Simulation summary

BeGeAs2 (space group I-42d), (101) surface by r2SCAN+rVV10 => surface formation energy 1.12 J/m2
monoclinic TiMo5(010) surface (space group C2/m) by r2SCAN => surface formation energy 2.90 J/m2
barite-type barium selenate(211) surface by r2SCAN (remark: perhaps lowered by a distortion) => surface formation energy 0.45 J/m2
tetragonal Cu3SnTe4(001) surface (space group I-42m) by r2SCAN+rVV10 => surface formation energy 0.63 J/m2
ZnSc3N2 (space group P63/mmc), (20-21) surface by r2SCAN (remark: perhaps lowered by a distortion) => surface formation energy 1.33 J/m2
tetragonal CaPbF4(100) surface (space group P4/mmm) by r2SCAN => surface formation energy 0.36 J/m2
ThCuAs2 (space group P4/nmm), (102) surface by r2SCAN => surface formation energy 0.99 J/m2
monoclinic Fe3Co7(310) surface (space group C2/m) by r2SCAN => surface formation energy 2.69 J/m2
orthorhombic CaCu6Ge2(021) surface (space group Cmcm) by r2SCAN => surface formation energy 1.11 J/m2
tetragonal dimolybdenum nitride(100) surface (space group I41/amd) by r2SCAN => surface formation energy 2.02 J/m2
InGa2N3 (space group Cmc21), (100) surface by r2SCAN+rVV10 => surface formation energy 1.97 J/m2
Zn3TeS2 (space group Cc), (010) surface by r2SCAN => surface formation energy 0.36 J/m2
tetragonal Nb2Mo(102) surface (space group I4/mmm) by r2SCAN => surface formation energy 2.73 J/m2
chalcopyrite cadmium silicon arsenide(101) surface by r2SCAN+rVV10 => surface formation energy 0.90 J/m2
tetragonal Ca3Hg2(310) surface (space group P4/mbm) by r2SCAN => surface formation energy 0.65 J/m2
tetragonal MnCoGa(105) surface (space group I4mm) by r2SCAN => surface formation energy 1.77 J/m2
orthorhombic ZrFe6Ga6(101) surface (space group Immm) by r2SCAN => surface formation energy 1.79 J/m2
rhombohedral Ba3La4O9(02-27) surface (space group R3) by r2SCAN => surface formation energy 0.73 J/m2
tetragonal MnNi7As2(001) surface (space group I4/mmm) by r2SCAN => surface formation energy 1.41 J/m2
cubic VFeSb(111) surface (space group F-43m) by r2SCAN => surface formation energy 1.58 J/m2
tetragonal Cu2TeCl(001) surface (space group P4mm) by r2SCAN+rVV10 => surface formation energy 0.15 J/m2
triclinic Cu27Ag13(010) surface (space group P1) by r2SCAN => surface formation energy 1.33 J/m2
Fe13Ge3 (space group Pm-3m), (210) surface by r2SCAN => surface formation energy 2.02 J/m2
Ti2GaGe3 (space group C222), (311) surface by r2SCAN => surface formation energy 1.36 J/m2
PrPd2As2 (space group I4/mmm), (116) surface by r2SCAN => surface formation energy 0.81 J/m2
monoclinic Zn3SeS2(33-1) surface (space group Cc) by r2SCAN => surface formation energy 0.50 J/m2
orthorhombic Hf3NiC(130) surface (space group Cmcm), spin-unpolarized by r2SCAN => surface formation energy 2.06 J/m2
tetragonal TcCoAl(103) surface (space group I4mm) by r2SCAN => surface formation energy 2.18 J/m2
orthorhombic La3AlO6(110) surface (space group Cmc21) by r2SCAN => surface formation energy 0.89 J/m2
lanthanum hafnium oxide pyrochlore(111) surface by r2SCAN => surface formation energy 1.20 J/m2
cubic Fe2MnSi(110) surface (space group Fm-3m) by r2SCAN => surface formation energy 2.29 J/m2
monoclinic MnNi3Ge2(10-1) surface (space group P21/m) by r2SCAN => surface formation energy 1.45 J/m2